Computed values

formula, space group, theory, result
TiSi2C3, "I-4m2, #119", DFT (PBE), elastic constant C13 129.4 GPa; elastic constant C33 319.4 GPa; elastic constant C44 72.85 GPa
ordered AlSb0.5As0.5, "P3m1, #156", PBE+D3(BJ), elastic constant C13 30.52 GPa; elastic constant C33 129.7 GPa; elastic constant C44 25.98 GPa; Poisson's ratio (Hill average) 0.275; Vickers hardness (empirical estimate) 4.907 GPa; longitudinal speed of sound in a polycrystal 5.100 km/s
ordered PbGe0.5Sn0.5, "R3m, #160", DFT (PBE), elastic constant C13 25.27 GPa; elastic constant C33 55.55 GPa; elastic constant C44 11.25 GPa; Poisson's ratio (Hill average) 0.348; longitudinal speed of sound in a polycrystal 2.675 km/s; transverse speed of sound in a polycrystal 1.292 km/s
Mg2CdZnS4, I-42m, DFT (PBE), elastic constant C13 49.71 GPa; elastic constant C33 72.42 GPa; elastic constant C44 30.95 GPa; Poisson's ratio (Hill average) 0.335; longitudinal speed of sound in a polycrystal 5.215 km/s; transverse speed of sound in a polycrystal 2.597 km/s
HfNbC2, "P4/mmm, #123", DFT (PBE), elastic constant C13 113.4 GPa; elastic constant C33 588.6 GPa; elastic constant C44 174.4 GPa; Poisson's ratio (Hill average) 0.207; longitudinal speed of sound in a polycrystal 7.171 km/s; transverse speed of sound in a polycrystal 4.357 km/s
TaVC2, "P4/mmm, #123", DFT (r2SCAN), elastic constant C13 142.4 GPa; elastic constant C33 689.1 GPa; elastic constant C44 192.7 GPa; Poisson's ratio (Hill average) 0.220; longitudinal speed of sound in a polycrystal 7.712 km/s; transverse speed of sound in a polycrystal 4.619 km/s
WMoS2Se2, "P-6m2, #187", PBE+D3(BJ), elastic constant C13 12.09 GPa; elastic constant C33 68.07 GPa; elastic constant C44 22.74 GPa
NaLiTa2O6, "R3, #146", DFT (PBE), elastic constant C13 62.58 GPa; elastic constant C33 220.9 GPa; elastic constant C44 64.53 GPa; Poisson's ratio (Hill average) 0.225; longitudinal speed of sound in a polycrystal 5.399 km/s; transverse speed of sound in a polycrystal 3.215 km/s
ordered Cd0.5Zn0.5Cl2, "I-4, #82", DFT (PBEsol), elastic constant C13 9.49 GPa; elastic constant C33 17.50 GPa; elastic constant C44 7.51 GPa
ScYGaN3, "P3m1, #156", DFT (PBEsol), elastic constant C13 100.3 GPa; elastic constant C33 378.1 GPa; elastic constant C44 79.19 GPa; Poisson's ratio (Hill average) 0.319; longitudinal speed of sound in a polycrystal 7.174 km/s; transverse speed of sound in a polycrystal 3.697 km/s
In3GaSe3S, "P3m1, #156", PBE+D3(BJ), elastic constant C13 12.30 GPa; elastic constant C33 39.49 GPa; elastic constant C44 9.24 GPa
YSc2In2N5, "R-3m, #166", DFT (PBEsol), elastic constant C13 99.49 GPa; elastic constant C33 347.8 GPa; elastic constant C44 86.15 GPa; Poisson's ratio (Hill average) 0.264; longitudinal speed of sound in a polycrystal 7.160 km/s; transverse speed of sound in a polycrystal 4.057 km/s